Computed values

formula & space group & system & method & remark & result \\
\hline
Sr$_{2}$AuIn$_{3}$ & Cm & neutral Au vacancy ($\mathrm{V_{Au}}$), 24-atom cell, from the pure elements & PET-OMat-S (machine-learned potential) & - & formation energy 1.68 eV \\
TiS$_{2}$I$_{2}$ & P-1 & two-dimensional (2D) nanosheet, 1 layer & HISS & - & ionization energy 6.70 eV \\
MoRuNi & - & (010)-cut slab, about 8 Å thick (on the ordered crystal's own axes), with Co for the outermost Ni & LDA & - & magnetic moment 0.22 μB per atom \\
Ta$_{3}$WMo$_{2}$(110) surface & P4/mmm & 4.5 Å film & r2SCAN & - & mean distance to the nearest neighbour 2.659 Å; distance between the film's outermost nuclei 2.138 Å; shortest distance between two atoms 2.657 Å \\
Pd$_{6}$CuGa & P4/mmm & neutral Cu-on-Pd antisite defect ($\mathrm{Cu_{Pd}}$) (site 1 of 2), 32-atom cell, from the pure elements & MACE-MPA-0 (machine-learned potential) & - & formation energy -0.10 eV \\
La$_{4}$AgAl(110) surface & P4/mmm & 8.2 Å film & MACE-MPA-0 (machine-learned potential) & - & surface energy 0.68 J/m² \\
Al$_{2}$Cu & - & (010)-cut slab, about 8 Å thick ({110} on the underlying cubic axes), with Ni for the outermost Cu & PBEsol & - & work function 4.04 eV \\
ThTlTe$_{2}$Br(100) surface & P2$_{1}$/m & 9.1 Å film & r2SCAN & - & electron affinity 4.30 eV \\
HfPt8 & I4/mmm & (100) surface, 8.4 Å film & HSE06 & doubtful & density of states within about 0.2 eV of the Fermi level 0.723 states/eV per atom \\
Ra$_{2}$Bi$_{3}$SbO$_{12}$ & C2 & - & r2SCAN & - & energy of mixing from RaBi2O6 and RaSb2O6 in the P-31m structure 2.622 meV/atom \\
Sr2Pd2Ga & Immm & (100) surface, 8.6 Å film & HSE06 & - & density of states within about 0.2 eV of the Fermi level 0.532 states/eV per atom \\
In$_{2}$Ga$_{4}$As$_{5}$Sb & Pm & neutral In vacancy ($\mathrm{V_{In}}$) (next to 4 As), 24-atom cell, from the pure elements & vdW-DF-cx & doubtful: it includes the strain energy of another functional's geometry & formation energy 2.40 eV \\
ScNbO$_{4}$ & I4$_{1}$/a & - & r2SCAN & - & hole mass (harmonic mean over directions) 1.848 m_e; median energy of the optical transitions 7.724 eV \\
Ge$_{5}$Si$_{7}$ & P-4m2 & neutral Ge self-interstitial ($\mathrm{Ge_{i}}$), 48-atom cell, Ge-rich & PET-MAD-S 1.6 (machine-learned potential) & - & formation energy 3.99 eV \\
Li$_{2}$ZrO$_{3}$(100) surface & Cmmm & 8.4 Å film & HSE06 & - & ionization energy 6.68 eV \\
La$_{5}$Pd$_{2}$Au & I4/mcm & neutral La vacancy ($\mathrm{V_{La}}$) (14-fold site), 32-atom cell, from the pure elements & r2SCAN+SOC & doubtful: it includes the strain energy of another functional's geometry & formation energy 0.97 eV \\